First-principles data

PBEsol ΔSCF on r²SCAN+rVV10 geometries gives a surface Mg atom (bonded to 5 O, and to O of the adsorbate; 0.1 Å above the adsorbate-free surface's top heavy atom; one of 2 alike) beside reacted HCOOH (split into CHO2 (on Mg) and H (on O)) on bare MgO(100) (coverage 0.71 per nm²) (remark: other products may be lower) a Mg 2p3/2 BE shift from the substrate signal of 0.70 eV.